formula & symmetry & method & remark & average DOS within approximately ±0.2 eV of the Fermi level [states/eV per atom] \\
\hline
NaSb & P4/mmm & SCAN & doubtful & 0.292 \\